Computed values

reaction MoCp(CO)2(NO)(g) + 4/3 O3(g) → Mo(s) + 7 CO(g) + 5/2 H2(g) + 1/2 N2(g) by ωB97M(2) with measured sublimation enthalpies (remark: the same calculation in ωB97M-V missed its lab check) => ΔH_rxn(298 K) -7.69 eV
the reaction Ru(MeCp)2(g) + 12 H2(g) → Ru(s) + 5/2 C2H4(g) + 7 CH4(g) by CCSD(T) with measured sublimation enthalpies => ΔH_rxn(298 K) -5.72 eV
reaction Ni(iPr-dad)2(g) + 2 SiH3CH3(g) → NiSi2(s) + iPr-dad(g) + 5/3 CH3CHCH2(g) + CH2CCH2(g) + 2 HCN(g) + 6 H2(g), iPr-dad: 1,4-diisopropyl-1,4-diazabutadiene by ωB97M-V with measured sublimation enthalpies and rev-vdW-DF2's formation energy of the solid (remark: this method missed its lab check) => ΔH_rxn(298 K) 5.00 eV
Rh(CH₂CHCH₂)₃(g) + 27/8 (CH₃)₃CNH₂(g) = Rh(s) + 21/4 CH₃CH₂CH₃(g) + 27/8 CH₂CNH(g) by CCSD(T) with measured sublimation enthalpies => ΔH_rxn(298 K) 2.54 eV
reaction IrCp(CO)2(g) + 29/4 O2(g) → Ir(s) + 7 CO2(g) + 5/2 H2O(g) by CCSD(T) with measured sublimation enthalpies => ΔH_rxn(298 K) -33.10 eV
reaction MoOCl4(g) + 2 Si2Cl6(g) + 5 H2(g) → MoSi2(s) + SiCl4(g) + SiCl3OH(g) + 9 HCl(g) by CCSD(T) with measured sublimation enthalpies and rev-vdW-DF2's formation energy of the solid => ΔH_rxn(298 K) -0.18 eV